First-principles data

YTlSSe (space group P-6m2), ε_[0001] = -1.2%, uniaxial by r2SCAN meta-GGA → total energy per atom referenced to zero strain 0.840 meV atom⁻¹, uniaxial normal stress (compression negative) -0.810 GPa
Al2PSb (space group Pmc21), uniaxial strain ∥ [001]: +2.4%, transverse dimensions constant by r2SCAN+D3(BJ)-ATM → total energy per atom referenced to zero strain 6.495 meV atom⁻¹, uniaxial normal stress (compression negative) 3.501 GPa
Zr5NbC2N4 (space group P-6m2) by DFT-LDA (remark: doubtful: it includes the strain energy of another functional's geometry) → formation energy from the elements -1.6 eV/atom
TiNbC2 (space group Pmm2), constrained to the WNbC2 lattice by LDA (VWN) → density of states N(E) averaged over approximately EF ± 0.2 eV 0.846 states/eV per atom, average vF 2.680 10⁵ m/s
Ba2N2F (space group C2/c), +2% biaxial strain parallel to (001) by DFT (PBEsol) → lowest Γ-point phonon frequency excluding acoustic modes (imaginary reported as negative) 55.28 cm-1
BaCrF6 (space group R-3m), +1% biaxial strain parallel to (0001) by r2SCAN meta-GGA (remark: without LO-TO splitting) → highest optical phonon frequency at Γ 612 cm-1
HfCuNiAl (space group P63mc) by MACE-MPA-0 (machine-learned potential) (remark: without LO-TO splitting) → highest optical phonon frequency at Γ 322 cm-1
SnGe (space group F-43m) by HISS (remark: doubtful) → theoretical Eg 0.3 eV
AlScIn2N4 (space group C2/m) by DFT (PBEsol) → bulk modulus B0 200 GPa
Ag2SiTeO6 (space group R3) by DFT (PBEsol) → theoretical minimum direct band gap 0.529 eV
Ba2RuZnO6 (space group Fm-3m) by DFT-LDA (remark: not the ground state) → density of states N(E) averaged over approximately EF ± 0.2 eV 0.599 states/eV per atom, spin polarisation near the Fermi level 64.42 %, maximum local spin moment 1.058 μB
Ni2CuAl (space group I4/mmm), -0.5% biaxial strain in the (001) plane by DFT (PBEsol) → density of states N(E) averaged over approximately EF ± 0.2 eV 0.336 states/eV per atom, average vF 6.586 10⁵ m/s